Computed values

ordered Hf0.25Zr0.75O2 in Amm2, #38, point defect Va(Zr)^{0} (site 1 of 2), 24-atom cell; DFT-PBEsol; net μ_spin per cell: 4 μ_B; max. atomic spin moment ms: 0.571 μ_B
ordered KBr0.5I0.5 in P4/mmm, #123, point defect Se(Br), 1 in 8; DFT-PBE; net μ_spin per cell: 1 μ_B; max. atomic spin moment ms: 0.314 μ_B
ordered Ba0.5Sr0.5TiO3 in P4mm, #99, point defect Va(Ti)^{0} (6-fold site), 40-atom cell; PBE+U (remark: doubtful: the moment doesn't fit the electron count, so bands are partly filled on this k-mesh); net μ_spin per cell: 2.623 μ_B; max. atomic spin moment ms: 0.404 μ_B
Hf3N2O3 in Cmcm, Nb substituting for Hf (next to 2 N and 4 O), 1 in 12; DFT-r2SCAN; net μ_spin per cell: 1 μ_B; max. atomic spin moment ms: 0.443 μ_B
YLuTa2O8 in P2, Ti substituting for Ta (site 2 of 2), 1 in 4; DFT-PBE; net μ_spin per cell: 0.970 μ_B; max. atomic spin moment ms: 0.117 μ_B
Hf2TiVO8 in Pm, Cl substituting for O (site 3 of 8), 1 in 16; DFT-PBE; net μ_spin per cell: 3 μ_B; max. atomic spin moment ms: 1.605 μ_B
Li3PSeS3 in Cm, #8, point defect Br(Se), 1 in 8; PBEsol+D3; net μ_spin per cell: 1 μ_B; max. atomic spin moment ms: 0.385 μ_B
chalcopyrite MgSiN2 in I-42d, #122, point defect Al(Si), 12.5% Al; DFT-r2SCAN (remark: doubtful); net μ_spin per cell: 1 μ_B